Simulation summary

ZnO [P42/mnm], (100) face, film thickness 8.3 Å by HSE06@PBE -> computed band gap 2.88 eV; vs lab value: bulk ZnO (phase not stated): band gap 3.37 eV (intrinsic ZnO)
TaNb3 [Fm-3m] by DFT (PBE) -> density of states within about 0.4 eV of the Fermi level 1.387 states/eV per atom
Cu, (110) face, film thickness 8.9 Å by DFT (PBEsol) -> surface energy 1.87 J/m2; vs lab value: Cu (Fm-3m): mean surface energy 1.67 J/m²
Ga [Cmce], (010) surface, 19.1 Å film by DFT (PBEsol) -> mean distance to the nearest neighbour 2.565 Å, distance between the film's outermost nuclei 17.46 Å, shortest distance between two atoms 2.520 Å
NbFeSb half-Heusler, neutral Fe vacancy (V_Fe), calculated in a cell of 24 atoms by WC (remark: doubtful: the moment doesn't fit the electron count, so bands are partly filled on this k-mesh) -> net spin moment of the cell 1.744 μB, largest spin moment on one atom 0.143 μB
IrO2 [P42/mnm], neutral O vacancy, 24-atom cell, Ir-rich by DFT (PBE) (remark: doubtful: it includes the strain energy of another functional's geometry) -> formation energy 1.99 eV
α-Fe, (110) face, film thickness 7.9 Å by DFT (PBE) -> net magnetic moment 2.29 μB/atom
KTaO3 [P4/mmm], neutral K vacancy (V_K), -1% biaxial strain in the (001) plane, 30-atom supercell by DFT (PBEsol) (remark: doubtful) -> net spin moment of the cell 0.007 μB, largest spin moment on one atom 0.000 μB
Sn3CGe2 [P3m1], (11-20) face, film thickness 4.1 Å by DFT (PBEsol) -> electron affinity 4.15 eV
Ti8C5 [R-3m], neutral C vacancy (V_C) (site 3 of 3), 26-atom simulation cell, C-rich chemical potentials by PET-OMat-S (machine-learned potential) -> formation energy 1.89 eV
3R-MoS2 [R3m], sheet, 3 layers by SevenNet-0+D3(BJ) (machine-learned potential) -> cleavage energy 0.51 J/m2
Sn3Ge2SiN8 [Imm2] by DFT (PBEsol) -> computed widest gap near the Fermi level 0.981 eV, computed gap between filled and empty levels 0.981 eV
Sb2S3 [Pnma], isolated sheet, 1-layer by PBE+D3(BJ) -> electron affinity 4.20 eV
rock-salt ZrN [Fm-3m], Nb substituting for Zr, 1 in 16 by DFT (PBEsol) -> density of states within about 0.4 eV of the Fermi level 0.310 states/eV per atom
C15 ScFe2, Ta-on-Sc substitution (Ta_Sc), site fraction 1/8 by DFT (PBEsol) -> density of states within about 0.4 eV of the Fermi level 0.848 states/eV per atom, spin polarisation near the Fermi level 4.10 %, net spin moment of the cell 21.36 μB, largest spin moment on one atom 1.661 μB
InAs by PET-OMAD-S (machine-learned potential) -> bulk modulus 54 GPa; vs lab value: bulk modulus 58 GPa (cubic)